Calculated properties

r²SCAN+SOC gives ZrOTe (space group P4/nmm, tetragonal) (remark: The undoped crystal's own electrons and holes change the coefficient by 10 μV/K or more up to 10¹⁸ per cm³ at 600 K and up to 10¹⁹ at 900 K, and the second set's often at heavier doping and lower temperature too. Those values hang on the gap, and on giving electrons and holes the same relaxation time. r2SCAN usually makes a gap too narrow. HSE06 gives these bands a gap of 1.04 eV) an intrinsic a-axis conductivity normalised by the relaxation time τ at 300 K of 2.3e-05 ×10¹⁸ per Ω m s and a ratio of c-axis electrical conductivity to relaxation time at 300 K without doping of 6.8e-06 ×10¹⁸ per Ω m s.
HSE06+SOC predicts that YCuSnSe2S (space group Cmcm) has an intrinsic a-axis conductivity normalised by the relaxation time τ at 900 K of 9.3e-05 ×10¹⁸ per Ω m s, a σ_b/τ (undoped, 900 K) of 7.7e-05 ×10¹⁸ per Ω m s and a ratio of c-axis electrical conductivity to relaxation time at 900 K without doping of 2.4e-05 ×10¹⁸ per Ω m s.
r²SCAN+SOC predicts that In4Sb2S9 (space group P-3c1) (remark: The undoped crystal's own electrons and holes change the coefficient by 10 μV/K or more up to 10¹⁸ per cm³ at 900 K, and the second set's often at heavier doping and lower temperature too. Those values hang on the gap, and on giving electrons and holes the same relaxation time. r2SCAN usually makes a gap too narrow. HSE06 gives these bands a gap of 1.43 eV) has a σ/τ at zero doping and T = 600 K of 0.00041 ×10¹⁸ per Ω m s and a σ/τ at zero doping and T = 900 K of 0.023 ×10¹⁸ per Ω m s.
DFT-HSE06 gives Pr2Ti2O5S2 (space group I4/mmm, tetragonal) a σ/τ at zero doping and T = 900 K of 3.5e-05 ×10¹⁸ per Ω m s.